Calculated properties

Formula  Space group  Case  Method  Result
Mn3Fe3As2P  P-62m  -  r²SCAN  heat of formation -0.3 eV atom⁻¹
Ag2MnSiSe4  Pmn21  -  r²SCAN+rVV10  compression modulus 51 GPa
La3Te3S  R3c  (11-20) face  r²SCAN+rVV10  work function 3.8 eV
BaLaH2OI  P4/nmm  -  r²SCAN+rVV10  crystal density 5.15 g cm⁻³; energy relative to competing phases 64 meV/atom; cohesive energy (E_coh) 4.46 eV atom⁻¹
ScNbNi6  P-6m2  -  r²SCAN  compression modulus 198 GPa
Ir3BeGa2  P4mm  -  r²SCAN  compression modulus 258 GPa
Sr3Al2P4  C2/c  (201) face  r²SCAN  specific surface energy 0.7 J/m^2
ordered Pd2In0.5Al0.5  Pmc21  -  r²SCAN+rVV10  crystal density 10.27 g cm⁻³; energy relative to competing phases 17 meV/atom; cohesive energy (E_coh) 4.71 eV atom⁻¹; electronic density of states at the Fermi level N(E_F) 0.39 per eV per atom
ordered Hg0.25Zn0.75Te  P-43m  -  r²SCAN  heat of formation -0.5 eV atom⁻¹
RbLa2Te3  P63/mmc  (0001) face  r²SCAN+rVV10  work function 1.4 eV
Ba5SrO6  C2/m  Au interstitial  r²SCAN, against HSE06's band edges  donor depth below E_c 0.28 eV; trap depth of the deepest defect level, relative to the nearest band edge 0.28 eV
Mg8MoCd7Sn16As32  P-4  -  r²SCAN+rVV10  crystal density 5.06 g cm⁻³; energy relative to competing phases 39 meV/atom; cohesive energy (E_coh) 3.12 eV atom⁻¹
HgVO3  Pnma  -  r²SCAN+U  total magnetic moment per atom 0.0 μB per atom
PbCe2ThGe4O16  C2  (010) face, on: anion  r²SCAN  ΔE_H* (anion site) -2.04 eV
FeCo2Pd3  P4/mmm  (109) surface  r²SCAN  work function 5.0 eV
ordered RuGe0.75Si0.25  R3  -  HSE06  calculated direct gap E_g^dir 0.73 eV; calculated band gap with SOC 0.53 eV; crystal density 9.81 g cm⁻³; energy relative to competing phases 10 meV/atom